With DFT (LDA), we obtain for an orthorhombic CaSn(010) slab (Cmcm, orthorhombic) (22.6 Å film) an E_vac − E_F of 2.75 eV.